DFT-PBEsol run on potassium iridium oxide (K4IrO4) in I4/m, #87, neutral Ir-site vacancy (V_Ir), simulation box of 36 atoms (remark: doubtful: the moment doesn't fit the electron count, so bands are partly filled on this k-mesh) finished: total spin magnetic moment of the cell = 7.536 μB, largest atomic spin magnetic moment = 0.685 μB
DFT-PBE run on silicon (Si), Al at a substitutional site (Al_Si), site fraction 1/54 (remark: doubtful) finished: total spin magnetic moment of the cell = 0.157 μB, largest atomic spin magnetic moment = 0.007 μB
r2SCAN+rVV10 run on ordered MoSSe0.5Te0.5 in P3m1, #156, Bi atom occupying a Se lattice site (Bi_Se) (site 1 of 2), site fraction 1/6 (remark: doubtful) finished: total spin magnetic moment of the cell = 0.500 μB, largest atomic spin magnetic moment = 0.086 μB
PBE+D3(BJ) run on Hg6Se5Te in P3m1, #156, neutral Hg-site vacancy (V_Hg) (site 3 of 6), simulation box of 36 atoms (remark: doubtful) finished: total spin magnetic moment of the cell = 0.192 μB, largest atomic spin magnetic moment = 0.032 μB
optB88-vdW run on ordered Ba0.5Sr0.5HfO3 in Imm2, #44, F atom occupying an O lattice site (F_O) (site 2 of 3), 16.7% F substitution (remark: doubtful) finished: total spin magnetic moment of the cell = 0.000 μB, largest atomic spin magnetic moment = 0.000 μB
DFT-PBEsol run on Sc3InN4 in Cmmm, C substituting for N (next to 1 In and 5 Sc), 6.25% C (remark: doubtful) finished: total spin magnetic moment of the cell = 0.457 μB, largest atomic spin magnetic moment = 0.077 μB
RPBE run on fluorite-type strontium fluoride, neutral Sr-site vacancy (V_Sr), simulation box of 24 atoms finished: total spin magnetic moment of the cell = 2 μB, largest atomic spin magnetic moment = 0.193 μB
PBE+D3 run on wurtzite AlN in P63mc, neutral Al interstitial, 36-atom cell finished: total spin magnetic moment of the cell = 0.926 μB, largest atomic spin magnetic moment = 0.305 μB
DFT-PBE run on Ni2SiO4 in Fd-3m, Sb substituting for Ni, 1 in 8 finished: total spin magnetic moment of the cell = 13 μB, largest atomic spin magnetic moment = 1.565 μB
WC run on zinc-blende magnesium telluride, neutral Cu in an interstitial position (Cu_i), simulation box of 32 atoms (remark: doubtful) finished: total spin magnetic moment of the cell = 0.926 μB
DFT-PBE run on rock-salt scandium nitride, neutral Sc-site vacancy (V_Sc), simulation box of 54 atoms (remark: doubtful) finished: total spin magnetic moment of the cell = 0.184 μB, largest atomic spin magnetic moment = 0.026 μB
DFT-PBEsol run on sulvanite-type Cu3TaS4 in P-43m, Br substituting for S, 1 in 16 (remark: doubtful) finished: total spin magnetic moment of the cell = 0.997 μB
r2SCAN+rVV10 run on NaYbS2 in R-3m, neutral Yb vacancy, 28-atom cell (remark: 4f moments left out) finished: total spin magnetic moment of the cell = 2.997 μB, largest atomic spin magnetic moment = 0.263 μB
DFT-r2SCAN run on chromium silicon telluride (CrSiTe3), neutral Cr on the Si site (Cr_Si) in a sheet, simulation box of 30 atoms finished: total spin magnetic moment of the cell = 20 μB, largest atomic spin magnetic moment = 3.327 μB
PBE+D3 run on ordered Ge0.25Sn0.75O2 in Immm, #71, N atom occupying an O lattice site (N_O) (site 3 of 3), site fraction 1/16 finished: total spin magnetic moment of the cell = 1 μB, largest atomic spin magnetic moment = 0.859 μB
DFT-PBE run on NaCo5O3F5 in Cm, neutral H interstitial, 28-atom cell (remark: not the ground state) finished: total spin magnetic moment of the cell = 29 μB, largest atomic spin magnetic moment = 2.447 μB